## B for Si in plane 2 (site 2, with 1 Ti and 3 Si as neighbours) at a contact of amorphous Ti0.50Si0.50 on Si, sample 16
r2SCAN (our DFT code, on VASP's structure) results
segregation energy E_seg from the bulk: -0.407 eV
electron Schottky barrier shift Δφ_Bn: 0.0953 eV

## Se for Si in the film (site 3, with 2 Ti and 3 Si as neighbours) at a contact of amorphous Ti0.50Si0.50 on Si, sample 18
r2SCAN (our DFT code, unrelaxed) results
segregation energy E_seg from the bulk: -1.60 eV
electron Schottky barrier shift Δφ_Bn: -0.468 eV